Relaxed structures from a DFT study of a C vacancy near the interface of SiO2 on 4H-SiC(1-100)

They can include metastable forms and reference structures, such as a clean host or a free molecule. Learned potentials proposed many of the starting structures, and made any amorphous part.

A periodic cell (C159H8O138Si224, charge +1, net moment 1 μB), relaxed in HSE06:
529
Lattice="12.3112 10.0772 0 -12.3112 10.0772 0 -0.1149 0.7693 25.09" pbc="T T T"
Si -4.683 5.169 0.192
Si 4.534 5.279 0.185
C -4.541 7.074 0.211
C 7.772 7.073 0.213
C -7.695 7.192 0.163
C 4.615 7.192 0.168
H -9.266 10.026 0.188
H 3.044 10.026 0.188
Si -4.682 15.246 0.197
Si 4.532 15.356 0.182
C 1.497 17.26 0.25
Si 1.486 5.295 0.328
C 1.498 7.184 0.256
Si 1.484 15.37 0.326
Si -1.558 5.145 0.364
C -1.564 7.037 0.38
Si -1.558 15.22 0.369
C -1.562 17.112 0.379
Si 3.034 2.784 1.129
C -3.155 4.54 1.139
Si -9.246 7.76 1.138
Si -6.138 7.769 1.066
Si 3.066 7.761 1.142
Si 6.174 7.77 1.065
Si 6.103 12.768 1.149
Si 3.033 12.862 1.127
C -3.155 14.617 1.145
C -6.23 14.653 1.064
C 6.08 14.653 1.06
Si -0.01 2.648 1.171
Si -3.12 2.695 1.24
C -0.005 4.534 1.185
C 3.042 4.677 1.195
Si -3.091 7.756 1.213
Si -0.025 7.759 1.195
Si 9.221 7.754 1.212
C -9.26 9.628 1.211
C -0.069 9.638 1.212
C 3.052 9.628 1.212
C -6.135 9.653 1.177
C -3.112 9.652 1.2
C 6.175 9.653 1.177
C 9.199 9.65 1.199
Si -0.01 12.726 1.174
Si -6.207 12.768 1.153
Si -3.12 12.773 1.245
C -0.005 14.612 1.189
C 3.04 14.755 1.194
Si -0.024 17.835 1.194
C -0.07 19.713 1.211
C 1.537 2.084 2.038
Si -7.71 10.278 2.032
Si 4.6 10.279 2.032
C -7.755 12.177 2.013
C 1.538 12.163 2.039
C 4.556 12.178 2.011
C -1.561 2.078 2.083
Si -10.804 10.269 2.051
Si -4.639 10.265 2.105
Si -1.581 10.262 2.11
Si 1.507 10.27 2.052
Si 7.671 10.265 2.102
Si 10.73 10.261 2.108
C -4.673 12.161 2.084
C -1.561 12.156 2.086
C 7.638 12.161 2.078
Si -6.196 5.215 2.88
Si -3.127 5.209 2.922
Si 6.117 5.214 2.882
C -6.156 7.114 2.864
C 3.062 7.135 2.929
C 6.156 7.113 2.863
Si -3.126 15.286 2.927
C 3.061 17.213 2.928
Si -0.023 5.198 2.954
Si 3.053 5.249 2.956
C -3.098 7.104 2.961
C -0.02 7.098 2.953
Si -0.022 15.275 2.959
Si 3.051 15.326 2.956
C -3.096 17.181 2.962
C -0.019 17.175 2.954
Si -1.564 2.7 3.839
Si 1.52 2.703 3.818
C -4.663 4.591 3.808
C -1.579 4.587 3.822
C 1.517 4.592 3.846
C 4.593 4.597 3.812
Si -7.701 7.748 3.788
Si -4.642 7.732 3.82
Si -1.558 7.728 3.843
Si 1.52 7.744 3.828
Si 4.611 7.749 3.787
Si 7.67 7.731 3.819
C -10.804 9.631 3.83
C -7.709 9.637 3.814
C 1.507 9.632 3.83
C 4.602 9.637 3.812
Si -7.735 12.783 3.802
Si -4.655 12.78 3.84
Si -1.562 12.777 3.842
Si 1.521 12.781 3.82
Si 4.576 12.784 3.801
Si 7.655 12.78 3.832
C -4.662 14.667 3.813
C -1.578 14.665 3.827
C 4.591 14.675 3.812
Si -1.557 17.804 3.844
Si 1.52 17.82 3.829
C -4.637 9.62 3.86
C -1.568 9.617 3.865
C 7.674 9.619 3.857
C 10.742 9.616 3.864
C 1.517 14.67 3.852
Si -0.024 0.179 4.724
C -0.021 2.076 4.713
Si -9.257 10.257 4.7
Si -6.183 10.26 4.715
Si -3.101 10.255 4.74
Si -0.023 10.258 4.725
Si 3.054 10.258 4.701
Si 6.129 10.26 4.712
Si 9.208 10.254 4.736
C -9.261 12.152 4.703
C -6.198 12.154 4.702
C -3.105 12.152 4.723
C -0.021 12.155 4.713
C 3.051 12.154 4.704
C 6.117 12.154 4.694
C 9.204 12.151 4.716
Si -4.65 5.222 5.587
Si -1.571 5.22 5.596
Si 1.51 5.222 5.614
Si 4.595 5.223 5.584
C -7.708 7.119 5.578
C -4.639 7.114 5.599
C -1.561 7.109 5.615
C 1.516 7.115 5.61
C 4.604 7.119 5.575
C 7.671 7.111 5.598
Si -4.648 15.297 5.593
Si -1.571 15.297 5.603
Si 1.509 15.298 5.623
Si 4.592 15.3 5.586
C -1.561 17.187 5.618
C 1.516 17.193 5.614
Si -0.03 2.7 6.48
C -3.104 4.589 6.482
C -0.039 4.588 6.496
C 3.057 4.59 6.492
Si -6.175 7.74 6.477
Si -3.098 7.738 6.494
Si -0.026 7.736 6.5
Si 3.064 7.738 6.477
Si 6.136 7.739 6.475
C -9.26 9.624 6.482
C -6.178 9.628 6.488
C -3.092 9.625 6.51
C -0.023 9.623 6.499
C 3.051 9.626 6.481
C 6.134 9.626 6.484
C 9.215 9.623 6.506
Si -9.264 12.778 6.467
Si -6.187 12.775 6.467
Si -3.095 12.776 6.491
Si -0.027 12.778 6.481
Si 3.047 12.777 6.471
Si 6.126 12.776 6.458
Si 9.207 12.777 6.481
C -6.188 14.663 6.473
C -3.103 14.666 6.492
C -0.041 14.669 6.508
C 3.056 14.668 6.5
C 6.123 14.664 6.468
Si -3.101 17.812 6.492
Si -0.027 17.812 6.505
Si 3.063 17.812 6.482
C -0.025 19.701 6.502
C -7.731 12.149 7.342
C 4.592 12.149 7.328
C -4.643 12.15 7.348
C 7.667 12.15 7.35
C -1.563 2.077 7.379
C 1.507 2.071 7.359
Si -10.798 10.254 7.37
Si -7.722 10.254 7.355
Si -4.635 10.257 7.371
Si -1.551 10.257 7.395
Si 1.512 10.256 7.374
Si 4.591 10.254 7.353
Si 7.673 10.257 7.367
Si 10.752 10.256 7.387
C -1.55 12.158 7.389
C 1.503 12.151 7.358
C -6.165 7.112 8.249
C 6.143 7.109 8.248
Si -6.184 15.295 8.237
Si 6.124 15.296 8.233
Si -3.102 5.222 8.257
Si -0.047 5.217 8.271
Si 3.057 5.219 8.268
C -3.093 7.112 8.274
C -0.032 7.106 8.284
C 3.065 7.11 8.263
Si -3.1 15.297 8.27
Si -0.052 15.297 8.292
Si 3.055 15.294 8.283
C -3.099 17.19 8.271
C -0.036 17.19 8.294
C 3.064 17.19 8.273
Si -1.577 2.705 9.148
Si 1.499 2.693 9.115
C -4.651 4.586 9.094
C 1.495 4.577 9.137
Si -7.688 7.727 9.142
Si 1.518 7.734 9.14
Si 4.618 7.725 9.14
Si 7.674 7.742 9.146
C -7.717 9.615 9.126
C -4.626 9.624 9.144
C 4.598 9.608 9.121
C 7.682 9.627 9.14
Si -7.725 12.779 9.092
Si -4.631 12.775 9.108
Si 1.494 12.766 9.125
Si 4.596 12.777 9.076
Si 7.662 12.777 9.113
C -4.651 14.665 9.11
Si 1.517 17.812 9.149
C -1.581 4.591 9.204
C 4.604 4.587 9.164
Si -4.631 7.738 9.152
Si -1.568 7.731 9.187
C -10.803 9.626 9.157
C -1.54 9.618 9.172
C 1.508 9.619 9.154
C 10.756 9.625 9.172
Si -1.541 12.781 9.172
C -1.588 14.677 9.235
C 1.49 14.66 9.154
C 4.61 14.667 9.169
Si -1.581 17.811 9.184
C -6.195 12.146 9.937
C 3.059 12.116 9.909
C -0.029 2.082 10.049
Si -9.247 10.229 10.008
Si 3.063 10.219 10.008
Si -6.176 10.257 9.988
Si -3.079 10.255 10.032
Si 6.13 10.263 9.983
Si 9.215 10.262 10.037
C -9.271 12.127 9.979
C -3.089 12.137 9.982
C 6.114 12.144 9.953
C 9.198 12.145 10.011
Si -0.014 10.253 10.085
C -0.004 12.162 10.105
Si -0.026 20.333 10.057
Si -4.657 5.219 10.838
Si 1.492 5.22 10.893
C -7.651 7.112 10.931
C -4.622 7.114 10.934
C 1.526 7.104 10.911
C 4.651 7.102 10.934
C 7.675 7.132 10.929
Si -4.667 15.31 10.855
Si 1.48 15.307 10.917
C 1.52 17.207 10.932
Si -1.586 5.226 11.01
Si 4.641 5.21 10.96
C -1.575 7.112 11.004
Si 4.647 15.291 10.977
C -1.602 17.225 11.001
Si -1.609 15.323 11.056
Si 3.041 12.772 11.602
C 3.015 4.546 11.746
C -6.179 9.644 11.745
C 6.138 9.682 11.746
Si 6.076 12.746 11.706
Si -9.253 12.771 11.692
Si -6.195 12.761 11.679
C 3.032 14.662 11.738
Si -0.049 2.717 11.797
C -3.182 4.547 11.782
Si -0.003 7.728 11.814
Si 3.096 7.686 11.772
Si -6.131 7.78 11.826
Si 6.166 7.812 11.816
C -9.239 9.603 11.815
C -3.059 9.645 11.811
C 3.075 9.558 11.795
C 9.222 9.686 11.832
Si -3.077 12.737 11.752
Si 9.217 12.751 11.777
C -6.12 14.648 11.849
C -3.228 14.603 11.825
Si -0.026 17.832 11.808
Si 3.107 17.772 11.777
C -0.008 4.582 11.912
Si -3.12 7.783 11.871
C -0.005 9.597 11.886
Si -0.005 12.82 11.917
C 6.213 14.62 11.851
C -0.046 14.722 11.937
Si -3.147 17.885 11.867
C -0.012 19.721 11.885
O 1.534 1.965 12.398
C -4.655 12.061 12.378
Si -4.637 10.272 12.606
Si 4.594 10.276 12.644
C 1.621 12.128 12.641
C -7.775 12.16 12.58
C 4.521 12.165 12.583
C 7.619 12.19 12.636
C -1.526 2.068 12.692
Si -10.75 10.239 12.661
Si 1.574 10.224 12.688
Si -7.687 10.27 12.664
Si 7.647 10.32 12.665
C -1.568 12.142 12.69
Si -1.541 10.267 12.777
Si 10.749 10.275 12.785
O -3.607 4.926 13.131
O 3.203 6.894 13.222
O -3.691 14.769 13.214
O 3.273 17 13.223
O 0.032 7.017 13.299
O -0.059 17.184 13.31
Si 3.018 5.293 13.435
O 6.354 7.537 13.441
Si 2.985 15.407 13.441
O -5.917 7.497 13.456
O -3.333 7.548 13.503
Si 7.159 14.52 13.518
O -3.374 17.575 13.485
Si 0.135 5.424 13.616
Si -5.303 14.62 13.587
Si 0.085 15.584 13.622
H -1.583 2.492 13.703
H -1.655 12.53 13.713
O 2.127 12.61 13.919
O 7.322 12.906 13.866
O -4.688 9.724 14.143
H -7.658 9.835 14.073
H 4.642 9.83 14.05
Si 3.767 12.857 14.114
O 4.194 4.51 14.217
O 1.61 5.034 14.185
O 7.629 9.7 14.169
O 1.725 9.762 14.23
O -10.608 9.984 14.237
Si -7.527 13.046 14.158
O 1.566 15.328 14.196
Si -4.644 8.099 14.325
Si 7.644 8.071 14.333
O -5.903 13.217 14.253
O 4.01 14.483 14.302
O -1.498 9.823 14.352
O 10.791 9.835 14.356
O -0.899 5.054 14.79
O -0.934 15.181 14.802
O -5.659 5.121 14.858
O -5.514 15.54 14.891
O -8.237 12.29 15.379
O 4.187 12.186 15.494
Si -10.54 9.146 15.647
O 2.793 7.812 15.744
Si 1.748 9.056 15.679
O 2.822 17.986 15.655
O -4.654 7.856 15.921
O 7.677 7.86 15.937
Si -1.133 9.438 15.888
O 0.266 18.686 15.903
Si -1.125 19.529 15.887
O 0.229 8.556 15.955
Si -1.022 4.706 16.369
O -7.258 6.502 16.377
Si -1.022 14.782 16.369
Si 6.066 15.305 16.36
Si -6.189 15.396 16.368
O -1.332 3.124 16.474
O 5.081 6.547 16.471
O -1.331 13.198 16.459
O -2.357 8.705 16.607
O -2.325 18.778 16.623
Si 3.974 7.635 16.849
Si -8.312 7.651 16.762
O 2.242 10.149 16.778
O -10.029 10.202 16.762
O -0.811 10.733 16.773
O 11.521 10.745 16.768
Si -8.187 13.04 16.831
O -6.897 13.992 16.769
Si 4.147 12.982 16.907
O 5.419 13.949 16.948
O -2.267 5.476 17.021
O -7.666 9.146 17.029
O 2.891 13.988 17.039
O -2.26 15.543 17.047
O 2.896 3.973 17.068
O 4.597 9.134 17.11
O 0.378 4.986 17.168
Si -3.806 8.385 17.241
Si 8.526 8.387 17.25
O 0.387 15.044 17.16
O -4.964 5.347 17.287
O -4.968 15.378 17.38
Si -0.625 2.071 17.475
Si -0.641 12.14 17.47
O 0.921 2.487 17.684
Si 3.548 10.233 17.749
Si -8.69 10.256 17.692
O 0.903 12.542 17.707
Si 1.488 3.997 17.842
O -8.136 11.774 17.844
Si 1.494 14.044 17.828
O 4.113 11.74 17.949
Si -3.559 5.566 17.996
O -4.531 9.67 17.966
O 7.794 9.67 17.968
Si -3.539 15.64 18.034
O 3.254 17.321 18.144
O 3.238 7.197 18.225
O -3.638 7.173 18.336
O -3.622 17.253 18.347
O -1.263 2.146 18.941
O -1.295 12.228 18.933
O -3.451 4.387 19.12
O -9.043 9.702 19.171
O 3.173 9.67 19.221
O -3.41 14.472 19.165
O 1.788 4.37 19.378
O 1.818 14.434 19.358
Si -8.962 8.11 19.515
Si -4.301 10.234 19.507
Si 8.011 10.235 19.509
Si 3.322 8.089 19.577
O -2.734 9.815 19.647
O 9.58 9.827 19.653
O -4.429 11.894 19.784
O 7.876 11.895 19.779
O -7.501 7.806 20.121
O 4.801 7.83 20.16
Si -3.76 13.355 20.323
Si 8.54 13.362 20.302
O -0.621 8.202 20.374
O 2.077 17.799 20.403
O -0.615 18.29 20.358
Si -1.041 2.197 20.545
O 2.074 7.667 20.48
O -5.315 9.345 20.465
O 7.003 9.345 20.471
Si -1.04 12.275 20.533
Si -1.647 9.412 20.769
Si -1.647 19.489 20.77
Si 1.198 4.375 20.884
Si 1.215 14.453 20.858
O 0.185 3.124 21.022
O 0.185 13.214 20.992
O 0.436 15.872 21.024
Si 0.632 17.48 21.047
O -2.42 2.842 21.078
O 0.396 5.778 21.066
Si 0.608 7.385 21.085
Si -6.216 8.095 21.057
Si 6.102 8.1 21.075
O -0.788 10.761 21.06
O 11.514 10.764 21.079
O -2.415 12.901 21.103
O -5.392 6.707 21.241
O 6.921 6.706 21.247
O -4.545 14.286 21.432
O 7.768 14.296 21.418
O 2.43 4.168 21.95
O 2.43 14.243 21.944
O -2.635 9.003 21.972
O 9.68 8.988 21.969
Si -4.526 5.676 22.161
Si -4.526 15.748 22.167
O -3.087 6.453 22.352
O -3.084 16.518 22.357
O -6.842 8.364 22.515
O 5.493 8.368 22.541
O 0.623 7.915 22.597
O 0.654 17.992 22.565
Si -2.943 7.908 23.084
O -9.371 8.992 23.144
O 2.94 8.977 23.142
Si -2.934 17.974 23.085
Si 2.743 4.517 23.5
Si 2.739 14.593 23.496
Si -7.832 8.941 23.626
Si 4.477 8.94 23.632
O -5.001 5.485 23.714
Si 1.412 8.802 23.668
O -11.547 10.306 23.706
O 0.773 10.311 23.711
O -5.003 15.562 23.72
Si 1.412 18.878 23.659
O 4.093 5.424 23.767
O -7.332 10.499 23.76
O 4.967 10.502 23.765
O 4.088 15.502 23.764
O 1.46 5.427 23.921
O -4.315 8.247 23.929
O 8.01 8.244 23.934
O -1.813 10.949 23.919
O 10.494 10.945 23.918
O -4.656 10.98 23.884
O 7.65 10.977 23.884
O 1.455 15.5 23.919
H -1.623 5.502 24.043
H -1.625 15.573 24.048
O -1.671 8.119 24.068
O -1.656 18.186 24.064
Si -0.328 1.037 24.585
O 2.86 3.27 24.573
Si -0.325 11.117 24.587
Si -6.129 11.197 24.576
Si 6.177 11.197 24.574
Si -3.235 11.286 24.625
Si 9.072 11.283 24.624
O 2.859 13.347 24.571
O -0.092 2.653 24.785
O -0.09 12.733 24.787
O -6.343 12.803 24.767
O 5.966 12.804 24.764
O -3.227 12.905 24.836
O 9.085 12.902 24.832
